Simulation summary

When BiSO4F (space group C2/m) is calculated with r2SCAN, the elastic constant C44 is 12.8 GPa, the elastic constant C55 is 25.1 GPa, the elastic constant C66 is 2.1 GPa, the elastic constant C15 is 5.4 GPa, the elastic constant C25 is -10.4 GPa and the elastic constant C35 is 1.3 GPa.

When CaBiB2O6 (space group R-3) is calculated with r2SCAN, the elastic constant C15 is -4.3 GPa.

We ran r2SCAN on Ga2Ca8Ge (space group C2/m) and found that its elastic constant C11 is 44.0 GPa, its elastic constant C12 is 18.0 GPa, its elastic constant C13 is 14.4 GPa, its elastic constant C22 is 62.2 GPa, its elastic constant C23 is 19.8 GPa and its elastic constant C33 is 51.5 GPa.

We ran r2SCAN on Dy2Cu12Ga5 (space group R-3m) and found that its elastic constant C11 is 191 GPa, its elastic constant C12 is 90.8 GPa, its elastic constant C13 is 82.7 GPa, its elastic constant C33 is 223 GPa, its elastic constant C44 is 46.3 GPa and its elastic constant C14 is 0.3 GPa.

We ran r²SCAN+U on MnGeB2O6 (space group R-3) and found that its elastic constant C15 is -3.8 GPa.

When CdNaAsO4 (space group Pnma) is calculated with r2SCAN, the elastic constant C44 is 31.2 GPa, the elastic constant C55 is 40.6 GPa and the elastic constant C66 is 31.8 GPa.

We ran r²SCAN+rVV10 on PbMo2O11Se2 (space group P-1) and found that its elastic constant C45 is 4.8 GPa, its elastic constant C46 is -1.4 GPa and its elastic constant C56 is 2.0 GPa.

When Fe2AgS3 (space group P21/c) is calculated with r2SCAN, the elastic constant C11 is 90.2 GPa, the elastic constant C12 is 38.5 GPa, the elastic constant C13 is 47.9 GPa, the elastic constant C22 is 59.1 GPa, the elastic constant C23 is 35.6 GPa and the elastic constant C33 is 81.9 GPa.

We ran r2SCAN on Mg2NiGa8 (space group P4/mmm) and found that its elastic constant C11 is 113 GPa, its elastic constant C12 is 42.5 GPa, its elastic constant C13 is 55.8 GPa, its elastic constant C33 is 99.2 GPa, its elastic constant C44 is 18.4 GPa and its elastic constant C66 is 15.8 GPa.

When MoTl2O4 (space group C2) is calculated with r2SCAN, the elastic constant C44 is 10.9 GPa, the elastic constant C55 is 10.5 GPa, the elastic constant C66 is 8.7 GPa, the elastic constant C15 is -1.3 GPa, the elastic constant C25 is -1.0 GPa and the elastic constant C35 is -3.4 GPa.

We ran r2SCAN on Sc5GaAl4 (space group P4/mmm) and found that its elastic constant C11 is 99.1 GPa, its elastic constant C12 is 72.6 GPa, its elastic constant C13 is 73.2 GPa, its elastic constant C33 is 97.5 GPa, its elastic constant C44 is 94.3 GPa and its elastic constant C66 is 94.5 GPa.

We ran r2SCAN on Ir2ScSi2 (space group P4/nmm) and found that its elastic constant C11 is 273 GPa, its elastic constant C12 is 161 GPa, its elastic constant C13 is 166 GPa, its elastic constant C33 is 292 GPa, its elastic constant C44 is 48.7 GPa and its elastic constant C66 is 76.7 GPa.